Computed values

r²SCAN+rVV10 run on α-cristobalite SiO2(101) surface with 4.9 single silanol groups per nm², band of the bend of OH bonded to Hf and Si (mixed with the Si-O stretch of OH bonded to Si; bend of OH bonded to Si; 2 modes per cell) at the reacting site before the step Hf-O-H* + SiH3(NiPr2) → Hf-O-SiH3* + HNiPr2 (earlier: HfCl4 binds at O-H and loses Cl as HCl, then H2O replaces the grafted group's Cl with OH, releasing HCl (three times)), 1.6 nm² surface cell (remark: such values missed their lab check in r2SCAN+rVV10) finished: harmonic frequency ω of the band's lowest-frequency mode = 996 cm-1, max. harmonic freq. in the band = 1015 cm-1, vibrational wavenumber (harmonic, probing field normal to the surface) = 996 cm-1, infrared absorption wavenumber (harmonic approx., in-plane field) = 1005 cm-1
r2SCAN meta-GGA run on 3C-silicon carbide, Mg on the C site, q = +1, S = 1/2, Mg displaced into an interstitial-vacancy-like configuration (remark: rough, as its electronic state depends on the k-points) finished: Mg–C distance for the 2 nearest C atoms among the neighbors of Mg and of its initial site = 2.13 Å, Mg–C stretching force constant for the 2 nearest C atoms among the neighbors of Mg and of its initial site = 5.1 eV/Å², d(Mg–C) for the 3rd closest C neighboring Mg or its starting site = 2.15 Å, Mg–C bond-stretching force constant (3rd closest C atom among the neighbours of Mg and of its original site) = 4.3 eV/Å², Mg–Si distance for the 2 nearest Si atoms among the neighbors of Mg and of its initial site = 2.28 Å, Mg–Si stretching force constant for the 2 nearest Si atoms among the neighbors of Mg and of its initial site = 11.3 eV/Å²
ωB97X-D3(BJ) run on the gas-phase protolysis TaHCp2(OH)2 + H2O → TaCp2(OH)3 + H2 finished: entropy change from separated reactants to the transition state on the singlet potential energy surface at 298 K and 1 bar = -150.4 J/(mol K), zero-point vibrational energy contribution to the enthalpy of activation from separated reactants along the singlet path = -8.1 kJ mol⁻¹
DD-r²SCAN run on m-hafnium oxide, pair made of Ti on the Hf site and an O monovacancy, oxygen site having 4 hafnium neighbours, mean distance 2.20 Å, excess of spin-up over spin-down worth 1 μB at charge -1 and 2 μB at charge -2 (remark: from an extrapolated curve; such barriers missed their lab check, and real ones can be far lower) finished: Eb,n (classical, CC diagram, q = -1 before capture) = 0.01 eV
HSE06 on r²SCAN geometries run on 4H-SiC (P63mc) with Be on 1.56% of the C sites (7.6×10²⁰ cm⁻³), periodic array of neutral dopants, site beside 4 Si (quasi-cubic), at the undoped r2SCAN lattice, site symmetry 3m, no spin-orbit coupling (remark: not checked against measurements; another form is close in energy, and other methods may prefer it; one dopant per cell can't show mixed charge states) finished: number of mobile carriers per dopant in the bands of the host = 0.00
r²SCAN+rVV10 run on FE PbZr0.5Ti0.5O3 (tetragonal, P4mm, (001) orientation) between the Co-terminated faces of two CoAl(001) electrodes shorted together, 17 cation planes thick, ending in PbO, ordered alloy, CsCl-type CoAl strained to fit the film, abrupt single-domain model, planes counted from the interface that the polarization points away from (remark: not checked against measurements) finished: out-of-plane polar cation–anion displacement in cation layer 1 = 0.50 Å, out-of-plane polar cation–anion displacement in cation layer 2 = 0.30 Å, out-of-plane polar cation–anion displacement in cation layer 3 = 0.46 Å, out-of-plane polar cation–anion displacement in cation layer 4 = 0.34 Å, out-of-plane polar cation–anion displacement in cation layer 5 = 0.45 Å, out-of-plane polar cation–anion displacement in cation layer 6 = 0.34 Å
ωB97M-V/SMD//B3LYP-D4 run on bond-cleaving attack of water, assisted by NH3, on the Si–O bond of the SiON cluster model Si(NH2)2(OH)-OSiH3 in the aqueous phase, associative attack at 1 molar etchant, with 3 more water molecules included explicitly (remark: this method missed its lab check) finished: ΔG of the product complex vs. separated reactants (25 °C) = 38.8 kJ mol⁻¹
r2SCAN meta-GGA run on interstitial H near the interface of SiO2 on the polar faces of 4H-SiC (model 3), 0.1 Å into the amorphous SiO2 from interface 2, the C face, (000-1), of 4H-SiC against SiO2, bonded to 1 C at charge +1, bonded to 1 Si at charge -1 (remark: one site in one model; a metastable level in HSE06; the same calculation in HSE06 missed its lab check) finished: E(+1/0) − EV in terms of the 4H-SiC valence band edge = 2.58 eV
optB88-vdW on rev-vdW-DF2 geometries run on bare Rh(111), ordered monolayer of the thiol C7H8S (R-SH → RS* + ½ H2, R = benzyl) (remark: this kind of calculation missed its lab check) finished: most favourable monolayer density in terms of energy per molecule (of 3.22, 4.02 and 4.6) = 3.22 molecules/nm²
TASK on r²SCAN geometries run on Si-doped GaSb (F-43m, 2.7×10²⁰ cm⁻³, 1.56% of Ga sites substituted), periodic impurity array (q = 0), undoped r2SCAN+rVV10 latt. params., w/o SOC (remark: not checked against measurements) finished: free electrons per dopant = 1
r2SCAN meta-GGA run on titanium disilicide (space group Cmcm), Cr on the Ti site finished: q_Bader(Cr) = 0.66 e, Cr magnetic moment = 2.17 μ_B, relaxation volume = -2.7 Å3, nearest Cr–Si separation = 2.55 Å
HISS run on a regular Si-Si bond with added 2 H near the interface of SiO2 on Si0.5Ge0.5(001) strained to Si, 1.6 Å into the Si0.5Ge0.5 from interface 1 (remark: one site in one model; the passivant doesn't stay bonded at the defect; the defect moves or rebonds away from this site; its rebonding leaves an atom further out short of a bond; its depth differs with its charge; not checked against measurements) finished: energy required to remove 2 H as free atoms, with the charge staying at +1 = 3.93 eV
r²SCAN+rVV10//rev-vdW-DF2 run on elementary step HCOOH* ⟶ CHOH* + O* on a Ru(0001) surface precovered with hexafluoroacetylacetonate at 1.3 nm⁻², 1.59 nm² cell, hfac: hexafluoroacetylacetonate (remark: the same calculation in rev-vdW-DF2 missed its lab check on clean surfaces' barriers; an adsorbed state may be short-lived) finished: reaction barrier measured from the adsorbed reactant = 1.06 eV
rev-vdW-DF2 run on the reaction Cu(vtms)* → Cu* + vtms* on Cu(111), vtms: vinyltrimethylsilane, SiC5H12 (remark: DFT didn't follow the whole path) finished: r(Cu···C) of the scissile bond in the transition structure = 3.09 Å, abs(ν_imag) at the TS, rigid slab = 42 cm-1, Bader charge on the adsorbate in the transition state (net) = 0.14 e, ZPE correction to Ea,fwd = -0.04 eV
r2SCAN meta-GGA run on amorphous In-Ga-Zn oxide (In:Ga:Zn = 2:3:1), O atom (bonded to 3 In and 1 Ga; 3.12 Å from the defect) at an O vacancy holding one H (charge -1; as H on metal; the missing O was bonded to 1 In, 1 Ga and 1 Zn; nearest metals In at 1.8 Å, Zn at 2.1 Å, Ga at 2.3 Å, In at 3.2 Å and In at 3.3 Å) (remark: such values missed their lab check; a learned potential made the glass; it may ionize in a larger cell; metals trap two of the electrons, and in HSE06 such forms are almost never as stable as charge +1; includes a lasting rearrangement of the glass) finished: oxygen-17 quadrupolar coupling C_Q = 2.70 MHz, asymmetry parameter η of the electric field gradient tensor = 0.48
DD-PBE0 on HSE06 geometries run on wurtzite aluminum nitride, pair made of Ti on the Al site and a H interstitial defect, charge -1, spin 1/2, about Cs symmetry, nucleus: Al with 4 N at 1.83 to 1.91 Å, 3.17 Å from the atom with the most spin, mean of 2 alike finished: net unpaired spin inside the atomic Voronoi polyhedron = 0.005 electrons